First-principles data

Cu3InSn3Bi [No. 25], under 4.5 GPa
functional: PBEsol
lattice constant a: 4.381 Å
lattice constant b: 8.027 Å
lattice constant c: 4.672 Å
density: 8.799 g/cm³
mean distance to the nearest neighbour: 2.656 Å

SrEu4Ag5 [No. 123]
functional: HSE06
formation energy: -0.25 eV per atom

Sr4AuZn3 [No. 25], biaxially strained by -2% in the (001) plane
functional: vdW-DF-C09
density of states within about 0.2 eV of the Fermi level: 0.711 states/eV per atom
mean in-plane stress, positive in tension: -1.185 GPa

LaCoIn6 [No. 123]
functional: HSE06
elastic constant C33: 93.56 GPa
elastic constant C44: 27.29 GPa
Poisson's ratio (Hill average): 0.313
longitudinal speed of sound in a polycrystal: 3.688 km/s
transverse speed of sound in a polycrystal: 1.922 km/s
elastic Debye temperature: 221.7 K

Sc2MnCuGe4 [Amm2]
functional: PBEsol
magnetic moment: 0.14 μB per atom

ordered HfSe1.25S0.75 [No. 6]
functional: PET-MAD-S 1.6+D3(BJ) (machine-learned potential)
volume: 24.4 Å³ per atom

CrNiF6 [No. 148]
functional: WC
largest spin moment on one atom: 1.924 μB

Co7Pd [No. 187]
functional: MEAM (force field)
shear modulus (Hill average): 100.4 GPa
Young's modulus (Hill average): 264.5 GPa
elastic constant C11: 421.4 GPa
elastic constant C12: 175.8 GPa
elastic constant C13: 156.2 GPa
elastic constant C33: 363.0 GPa